Calculated properties

rev-vdW-DF2 run on isolated Y atom adsorbed on the bare (101) facet of anatase TiO2 (remark: the same calculation in r2SCAN+rVV10 missed its lab check on barriers; the adatom is metastable, as it's lower once it enters or rearranges the surface; it may sink or react before it hops; the saddle lies beneath the surface) finished: hopping diffusion barrier along the second easiest direction = 2.955 eV
DFT-r2SCAN run on polar orthorhombic (Pca21) HfO2 with Y on 6.25% of the cation sites and W on 3.12% of the cation sites, zero external stress, one special quasi-random Hf29Y2WO64 cell, domain-wall-free switching with interchange of the spacer and polar layers (remark: not checked against measurements) finished: relative energy of the reversed state (initial state = 0, dopants not redistributed) = 1.0 meV per formula unit, ferroelectric polarization Ps along c, half of the total reversal 2P_s = 51.3 μC/cm2
RPBE ΔSCF on r²SCAN+rVV10 geometries run on clean Ir(111), Ge atom (bonded to 4 Cl, and to Ir of the surface) of intact adsorbed GeCl4, adsorbate coverage of 0.98 per nm² (remark: its lab check passed, but had no case like this; partly dissociated, with a bond stretched by over 18%; a 3p hole stands in for the 3d one; at best metastable, as a reacted form is lower) finished: BE(Ge 3d5/2) relative to the Fermi edge with single-line experimental calibration = 30.23 eV
DFT-r2SCAN run on a-InZnO (In:Zn = 1:2), In atom (bonded to 5 O; 3.23 Å from the defect) at interstitial H (charge +1; as a hydroxyl; nearest metals Zn at 2.3 Å, In at 2.7 Å, Zn at 2.8 Å, In at 2.9 Å and Zn at 3.0 Å) (remark: not checked against measurements; a learned potential made the glass; includes a lasting rearrangement of the glass; without the cell's charged background, about 0.2 eV higher per unit of positive charge; with the core hole its sign may differ) finished: In 1s binding energy shift in the initial-state approximation, relative to the In mean in the pristine film = 0.18 eV, initial-state indium 1s core-electron binding energy minus that of the same atom without the defect = -0.24 eV